Simulation summary

crystal & case & functional & remark & transition-state energy relative to the adsorbed reactant [eV] \\
\hline
SiH3N(CH3)2* → N(CH3)2* + SiH3* on tetragonal MoSi2(112) (Si-terminated) with 14.5 F/nm² preadsorbed & simulation cell of 1.24 nm² in the surface plane & RPBE//rev-vdW-DF2 & the surface itself rearranges; the layer has a lower arrangement that the search missed; the barrier may be too high, as the path starts above the reactants' lowest state; the layer rearranges into a higher form than its reference, and a lower one may exist; may include a further rebuilding of the surface; the reactant is unbound in this method, so this means little & 3.79 \\
reaction Rh(hfac)(CO)2* → Rh(CO)2* + hfac* on Rh(111) precovered with 10.2 Si per nm² & 1.57 nm² cell, hfac: hexafluoroacetylacetonate & rev-vdW-DF2 & this method missed its lab check on clean surfaces' barriers; the surface itself rearranges & 0.23 \\